| compound | symmetry | system | method | remark | result |
|---|---|---|---|---|---|
| Mg2AlNbO6 | Fm-3m | - | GGA-PBEsol | - | V/N 10.8 Å^3/atom |
| FePt3Zn2 | P4/mmm | - | WC | - | calculated VBM–CBM gap 0.00 eV |
| Cr1 Se6 W1 | P4/nmm, No. 129 | - | GGA-PBEsol | - | electronic density of states near the Fermi level (within about 0.4 eV) 0.805 states/eV per atom; spin polarization near the Fermi level 36.91 %; max. atomic spin moment ms 1.190 μB |
| Ru3 Zn1 Zr8 | P4/mmm, No. 123 | - | DFT-LDA | - | calculated VBM–CBM gap 0.00 eV |
| Fe4 Ga1 Ni2 Pb1 | P-4m2, No. 115 | - | PBEsol+DMFT | - | largest local d moment surviving at long times in the paramagnet 2.387 μB; largest instantaneous d-electron local moment 2.630 μB |
| C8H10ClN3O | P-1 | at 1.5 GPa | BEEF-vdW | - | calculated direct band gap 2.744 eV |
| Ni2 S1 Se1 | I-4m2, No. 119 | - | WC | - | formation energy per atom -0.14 eV/atom |
| CaPdBN | P4/nmm | +1% biaxial strain in the (110) plane | HSE06 hybrid DFT | - | average in-plane stress (σxx + σyy)/2 (tensile > 0) 2.620 GPa |
| Y2Ga2Ge2N | I4/mmm | - | DFT-LDA | - | electronic density of states near the Fermi level (within about 0.2 eV) 0.389 states/eV per atom |
| SrPbO3 | I4/mcm | - | r2SCAN-L | - | electron effective mass m* 0.24 m₀ |
| Ga1 Pd5 Zr1 | P4/mmm, No. 123 | - | SG4 | - | compression modulus 176 GPa |
| Y2Pt4MgGa | P-3m1 | - | LDA (VWN) | - | electronic density of states near the Fermi level (within about 0.2 eV) 0.430 states/eV per atom |
| Fe2 O5 Sr1 Y1 | P4/mmm, No. 123 | - | PET-OMat-S (machine-learned potential) | without LO-TO splitting | highest-frequency Γ mode without LO–TO splitting 560 cm^-1 |
| In1 Sb1 Se2 | P4/mmm, No. 123 | - | GAM | - | formation energy per atom -0.07 eV/atom |
| Au4 Mg3 | Immm, No. 71 | - | GGA-PBEsol | - | compression modulus 101 GPa |
| Cu2 Hg1 Pb1 Se2 Te2 | C2, No. 5 | -2% uniaxial strain along [001] | r2SCAN meta-GGA | - | electronic density of states near the Fermi level (within about 0.2 eV) 0.247 states/eV per atom; strain energy per atom 1.058 meV atom⁻¹; uniaxial tensile stress (negative in compression) -0.575 GPa |